Computed values

When Ta at the fcc Cu Σ5 (310)[001] symmetric tilt GB (one solute atom per 0.81 nm²) is calculated with PBEsol (remark: the same calculation in r2SCAN missed its lab check), the solute binding energy at the most stable site relative to a substitutional site in bulk Cu, negative if bound is -1.10 eV.
When Mg at the Cu(111)/α-quartz SiO2(0001) coincidence interface with O-terminated SiO2 (most stable interstitial site, one solute atom per 0.66 nm², matched at 4:1 surface cells, rotated by 0°, SiO2 strained by 2.8% and 2.8%) is calculated with r2SCAN (remark: not checked against measurements; an idealized interface, with no sites tried inside the SiO2), the dopant or impurity segregation energy, bulk Cu substitutional site as zero (negative if trapped) is -2.03 eV.
We ran r2SCAN on Pt segregant at the N-terminated Cu(111)/TiN(111) coincidence interface (one solute atom per 0.66 nm², matched at 4:3 surface cells, rotated by 30°, TiN strained by -2.4% and -2.4%) (remark: not checked against measurements; an idealized interface, with no sites tried inside the TiN) and found that its solute binding energy at the most stable site relative to a substitutional site in bulk Cu, negative if bound is 0.01 eV.
When Mn at the Cu(111)/TaN(0001) coincidence interface with Ta-terminated WC-type TaN (one solute atom per 0.66 nm², matched at 4:3 surface cells, rotated by 30°, TaN strained by -0.6% and -0.6%) is calculated with r2SCAN (remark: not checked against measurements; an idealized interface, with no sites tried inside the TaN), the solute binding energy at the most stable site relative to a substitutional site in bulk Cu, negative if bound is -0.04 eV.
We ran r2SCAN on Zr segregant at the coincidence interface between Cu(111) and β-Si3N4(0001) (one solute atom per 0.50 nm², matched at 9:1 surface cells, rotated by 0°, Si3N4 strained by -0.3% and -0.3%) (remark: not checked against measurements; an idealized interface, with no sites tried inside the Si3N4) and found that its solute binding energy at the most stable site relative to a substitutional site in bulk Cu, negative if bound is -1.40 eV.
When W at the coincidence interface of Cu(111) with bcc Ta(110) (substituting on the most compressed Cu site, one solute atom per 0.78 nm², matched at 14:10 surface cells, rotated by 10.2°, Ta strained by 3.1% and -2.7%) is calculated with r2SCAN (remark: not checked against measurements; an idealized interface, with no sites tried inside the Ta), the dopant or impurity segregation energy, bulk Cu substitutional site as zero (negative if trapped) is -0.17 eV.
We ran RPBE on interfacial Si at coincident Cu(111)/3C-SiC(-1-1-1) (C-terminated) (one solute atom per 0.72 nm², matched at 13:9 surface cells, rotated by 13.9°, SiC strained by -1.4% and -1.4%) (remark: not checked against measurements; an idealized interface, with no sites tried inside the SiC) and found that its solute binding energy at the most stable site relative to a substitutional site in bulk Cu, negative if bound is -0.53 eV.
When silver at the coincidence-lattice interface between Cu(111) and the N-terminated (000-1) face of wurtzite-structure AlN (one solute atom per 0.72 nm², matched at 13:9 surface cells, rotated by 13.9°, AlN strained by -2.2% and -2.2%) is calculated with RPBE (remark: not checked against measurements; an idealized interface, with no sites tried inside the AlN), the solute binding energy at the most stable site relative to a substitutional site in bulk Cu, negative if bound is -0.24 eV.
We ran r2SCAN on interfacial Ag at coincident Cu(111)/Ru(0001) (substituting on the most open Cu site, one solute atom per 0.72 nm², matched at 13:12 surface cells, rotated by 16.1°, Ru strained by -2.7% and -2.7%) (remark: not checked against measurements; an idealized interface, with no sites tried inside the Ru) and found that its dopant or impurity segregation energy, bulk Cu substitutional site as zero (negative if trapped) is 0.02 eV.